Computed values

Crystal & Symmetry & System & Functional & Result \\
\hline
monoclinic NaSbS2 & C2/c & - & DFT-r2SCAN & electronic dielectric permittivity ε$_{el}$ (r2SCAN meta-GGA) 6.54 \\
AlGaLi$_4$Mg$_2$ & P$\bar{4}$m2 & - & PBEsol, at 300 K with vibrations & PBEsol volume at room temperature including vibrational effects 17.93 Å³/atom \\
Ir$_3$Pa$_3$Sb$_4$ & I$\bar{4}$3d & element: Sb & r2SCAN+rVV10, harmonic & one-dimensional root-mean-square displacement of antimony at 298 K from dispersion-corrected r2SCAN 0.069 Å \\
Na$_5$NbO$_5$ & C2/c & - & DFT-r2SCAN & electron effective mass 0.58 m₀ \\
Ca$_3$Cu$_2$F$_4$S$_2$ & R$\bar{3}$m & - & optB86b-vdW & total magnetic moment per atom 0.00 Bohr magnetons per atom \\
AuScSi & P$\bar{6}$m2 & - & r2SCAN+rVV10 & solar absorption efficiency of a flat surface 47 %; −ε$_1$/ε$_2$ at 633 nm 0.00; 633 nm reflectivity 51 %; visible light transmission (VLT) at 10 nm film thickness 25 %; reflectivity difference ΔR between polarisations at λ = 633 nm 24 points; average interband ε$_2$ from 800 to 2500 nm 20.1 \\
Sr3(AsO4)2 & R-3m & - & DFT-r2SCAN & electronic dielectric constant 3.15; min ω$_{opt}$(Γ) -25 cm⁻¹; max. Gamma-point phonon frequency (incl. LO/TO splitting) 934 cm⁻¹ \\
As$_2$Mg$_5$Sb$_2$Sr & P$\bar{3}$m1 & carriers: electrons & a calculation of masses (PBEsol's bands fitted to HSE06's, without spin-orbit coupling) & m$_e$* (HSE06, lightest direction) 0.24 m₀; largest principal electron effective mass (HSE06) 1.13 m₀; HSE06 electron DOS mass 1.42 m₀; assured electron DOS mass m$_{de}$ calculated with the HSE06 hybrid functional 1.42 m₀; electron Fermi-surface complexity factor calculated with the HSE06 hybrid functional 8.9; assured n-type complexity factor calculated with the HSE06 hybrid functional 8.9 \\